Simulation summary

In2Ti5N3 in R-3m, No. 166
functional: r2SCAN
formation energy from the elements: -1.35 eV per atom